DFT results

4H-SiC (P63mc), B on C's site next to a vacancy of C, in its lowest form at each charge by HSE06 (remark: not checked against measurements) => lowest principal value of the elastic dipole (positive if it expands the crystal) (charge 0) -3.2 eV, middle principal value of the elastic dipole (positive if it expands the crystal) (charge 0) 2.5 eV, highest principal value of the elastic dipole (positive if it expands the crystal) (charge 0) 14.8 eV
monoclinic hafnium oxide, Ti-O pair (Ti_Hf–Oᵢ), most favourable atomic arrangement for each defect charge by DD-r²SCAN (remark: the supercell may bias an open shell's anisotropy; not checked against measurements) => lowest principal value of the elastic dipole (positive if it expands the crystal) (charge +1, Fermi level at the valence band top) -8.5 eV, middle principal value of the elastic dipole (positive if it expands the crystal) (charge +1, Fermi level at the valence band top) 5.0 eV, highest principal value of the elastic dipole (positive if it expands the crystal) (charge +1, Fermi level at the valence band top) 7.7 eV